Simulation summary

When In$_{2}$Se (C2/m, #12) is calculated with DFT-PBEsol, the mean distance from the Se site to its 5 nearest neighbours is 2.872 Å.